Simulation summary

Compound	Case	Functional	Remark	Result
reaction Al(CH3)2Cl* → Al(CH3)Cl* + CH3* on Al/Sc-terminated Al3Sc(111) precovered with 2.5 Me-amd per nm²	2.03 nm² cell, Me-amd: N,N'-dimethylacetamidinate	r2SCAN+rVV10//rev-vdW-DF2	the same calculation in rev-vdW-DF2 missed its lab check on clean surfaces' barriers; the layer rearranges into a higher form than its reference, and a lower one may exist	forward activation barrier from the adsorbed reactant 0.68 eV; apparent activation energy relative to the gas-phase reactant -0.65 eV
H₂O₂(ads) → OOH(ads) + H(ads) on Ir(111) with 1.9 nm⁻² of preadsorbed hexafluoroacetylacetonate	1.61 nm² cell, hfac: hexafluoroacetylacetonate	rev-vdW-DF2	this method missed its lab check on clean surfaces' barriers; an adsorbed state may be short-lived; the barrier may be far too high, as the path may not begin at the reactant's lowest pose; only an estimate, as no saddle converged; a reactant or product has no intact minimum; further bonds break past the saddle	forward activation barrier from the adsorbed reactant 0.66 eV
dissociation of Al(CH₃)₂Cl* into Al(CH₃)Cl* and CH₃* on the Al-terminated RuAl(100) slab precovered by PF₃ at 1.9 per nm²	surface cell area 1.07 nm²	rev-vdW-DF2	this method missed its lab check on clean surfaces' barriers; an adsorbed state may be short-lived; the surface itself rearranges	forward activation barrier from the adsorbed reactant 0.74 eV
CH₂CCH(CH₂)O(ads) → CH₂CH(O)CCH(ads) + H(ads) on the Rh(100) surface	-	rev-vdW-DF2	this method missed its lab check	forward activation barrier from the adsorbed reactant 0.28 eV
the reaction Mo(PhEt)2* → Mo(cyclo[C(CHCH3)CHCHCHCHCH])(PhEt)* + H* on Mo(321) precovered with 7.8 O per nm²	1.67 nm² cell, PhEt: ethylbenzene	optB88-vdW//rev-vdW-DF2	the same calculation in rev-vdW-DF2 missed its lab check on clean surfaces' barriers; a pose with a barely broken bond is lower; an adsorbate's ring lies on the surface, and has nearly left its metal; an adsorbed state may be short-lived	forward activation barrier from the adsorbed reactant 0.59 eV
the reaction PH2* → PH* + H* on Si-terminated Mo5Si3(110)	-	optB88-vdW//rev-vdW-DF2	the same calculation in rev-vdW-DF2 missed its lab check; the barrier may be too low, as DFT didn't follow the whole path	forward activation barrier from the adsorbed reactant 1.02 eV
reaction SiH3CH3* → CH3* + SiH3* on Si-terminated CoSi2(111) precovered with 0.7 iPr-dad per nm²	1.49 nm² cell, iPr-dad: 1,4-diisopropyl-1,4-diazabutadiene	r2SCAN+rVV10//rev-vdW-DF2	the same calculation in rev-vdW-DF2 missed its lab check on clean surfaces' barriers	forward activation barrier from the adsorbed reactant 1.92 eV; reverse activation energy relative to the separately adsorbed products 2.92 eV; apparent activation energy relative to the gas-phase reactant 1.56 eV
CHNH* → CNH* + H* on Al/Cu-terminated η2-CuAl(001) (axes b < c < a)	-	rev-vdW-DF2	this method missed its lab check	forward activation barrier from the adsorbed reactant 1.65 eV
the reaction SiH3CH3* → SiH2CH3* + H* on Si-terminated IrSi(011) (axes b < a < c) precovered with 2.5 CH2CHCH2 per nm²	1.57 nm² cell	r2SCAN+rVV10//rev-vdW-DF2	the same calculation in rev-vdW-DF2 missed its lab check on clean surfaces' barriers	forward activation barrier from the adsorbed reactant 0.20 eV; reverse activation energy relative to the separately adsorbed products 2.55 eV
reaction Al(N(CH3)2)(CH3O)* → Al(N(CH3)2)* + CH3O* on Al-terminated D023-ZrAl3(110)	-	RPBE//rev-vdW-DF2	-	forward activation barrier from the adsorbed reactant 0.75 eV
reaction Ni(EtCp)2* → Ni(EtCp)* + (EtCp)* on Ni/Si-terminated NiSi(111) precovered with 2.6 Si per nm²	surface cell area 1.54 nm²	r2SCAN+rVV10//rev-vdW-DF2	the same calculation in rev-vdW-DF2 missed its lab check on clean surfaces' barriers; DFT didn't follow the whole path	forward activation barrier from the adsorbed reactant 1.37 eV; apparent activation energy relative to the gas-phase reactant -0.39 eV
elementary step Hf(NH₂)(HI)I₃* → Hf(NH₂)I₃* + HI* on HfN(100) with mixed Hf/N termination	-	r2SCAN+rVV10//rev-vdW-DF2	the same calculation in rev-vdW-DF2 missed its lab check; freeing the products takes more than this barrier; only an estimate, as no saddle converged; a reactant or product has no intact minimum	forward activation barrier from the adsorbed reactant 0.19 eV
reaction Ti(CH3)Cp2* → Ti(CH3)(Cp)* + (Cp)* on Si/Ti-terminated C54-TiSi2(131) (axes a < b < c)	-	rev-vdW-DF2	this method missed its lab check; an adsorbate's ring lies on the surface, and has nearly left its metal	forward activation barrier from the adsorbed reactant 0.17 eV
the reaction Al(iPr-amd)I* → AlI* + iPr-amd* on Al-terminated Ni2Al3(10-11)	iPr-amd: N,N'-diisopropylacetamidinate	r2SCAN+rVV10//rev-vdW-DF2	the same calculation in rev-vdW-DF2 missed its lab check	forward activation barrier from the adsorbed reactant 1.70 eV
PtF₅(ads) → PtF₄(ads) + F(ads) on the Pt(111) surface	-	rev-vdW-DF2	this method missed its lab check	forward activation barrier from the adsorbed reactant 0.52 eV
reaction Ni(EtCp)2* → Ni(EtCp)* + (EtCp)* on Al/Ni-terminated NiAl(110) precovered with 12.2 Al per nm²	surface cell area 1.64 nm²	rev-vdW-DF2	this method missed its lab check on clean surfaces' barriers; DFT didn't follow the whole path	forward activation barrier from the adsorbed reactant 0.84 eV; apparent activation energy relative to the gas-phase reactant -0.76 eV
the reaction HCOOH* → CHOH* + O* on Ru(10-15) precovered with 0.6 cymene per nm²	1.69 nm² cell, cymene: p-cymene	r2SCAN+rVV10//rev-vdW-DF2	the same calculation in rev-vdW-DF2 missed its lab check on clean surfaces' barriers; an adsorbed state may be short-lived; the barrier may be far too high, as the path may not begin at the reactant's lowest pose; the search may have missed a lower arrangement of the layer	forward activation barrier from the adsorbed reactant 1.01 eV
the reaction Co(CO)3(NO)* → Co(CO)3* + NO* on Co/Si-terminated CoSi(100) precovered with 12.8 H per nm²	1.17 nm² cell	RPBE//rev-vdW-DF2	the layer rearranges into a higher form than its reference, and a lower one may exist; an adsorbed state may be short-lived; it may split as it lands; only an estimate, as no saddle converged; further bonds break past the saddle; the reactant is unbound in this method, so this means little	forward activation barrier from the adsorbed reactant 0.74 eV
SiH₃CH₃* dissociation to CH₃* and SiH₃* on the Si-terminated Mo₃Si(110) surface at a precoverage of 5.9 I nm⁻²	surface cell area 1.35 nm²	rev-vdW-DF2	this method missed its lab check on clean surfaces' barriers; the layer rearranges into a higher form than its reference, and a lower one may exist	forward activation barrier from the adsorbed reactant 1.54 eV; apparent activation energy relative to the gas-phase reactant 1.32 eV
reaction O2* → 2 O* on Si-terminated ZrSi2(021) (axes c < a < b)	-	rev-vdW-DF2	this method missed its lab check; it probably has a faster way to split; the saddle is mainly another motion than the bond's breaking	forward activation barrier from the adsorbed reactant 0.08 eV; apparent activation energy relative to the gas-phase reactant -2.83 eV
elementary step Al(C₂H₅)₃Cl* → Al(C₂H₅)₂Cl* + C₂H₅* over Al/Cu-terminated CuAl₂(101) (θ phase)	-	r2SCAN+rVV10//rev-vdW-DF2	the same calculation in rev-vdW-DF2 missed its lab check; an earlier saddle may be higher; only an estimate, as no saddle converged	forward activation barrier from the adsorbed reactant 0.16 eV
dissociation of adsorbed SiH₂N(CH₃)₂ into adsorbed N(CH₃)₂ and SiH₂ on the (110) surface of tetragonal MoSi₂, Mo/Si-terminated	-	optB88-vdW//rev-vdW-DF2	the same calculation in rev-vdW-DF2 missed its lab check	forward activation barrier from the adsorbed reactant 0.63 eV
I transfer to the surface (SiH₂I₂* → SiH₂I* + I*) on the Si-terminated TaSi₂(101̄2) slab with a preadsorbed Br layer of 7.9 atoms nm⁻²	surface cell area 1.53 nm²	rev-vdW-DF2	this method missed its lab check on clean surfaces' barriers; the surface itself rearranges; an adsorbed state may be short-lived; it may split as it lands; the layer has a lower arrangement that the search missed; the layer rearranges into a higher form than its reference, and a lower one may exist; may include a further rebuilding of the surface; only an estimate, as no saddle converged	forward activation barrier from the adsorbed reactant 2.51 eV
elementary step H₂O* → OH* + H* on the Si-precovered (15.8 per nm²) Si-terminated PtSi(011) surface, axes b < a < c	surface cell area 1.58 nm²	optB88-vdW//rev-vdW-DF2	the same calculation in rev-vdW-DF2 missed its lab check on clean surfaces' barriers; the surface itself rearranges; the search may have missed a lower arrangement of the layer	forward activation barrier from the adsorbed reactant 0.14 eV; apparent activation energy relative to the gas-phase reactant -0.17 eV; TS energy shift, covered minus clean surface, gas-referenced 0.01 eV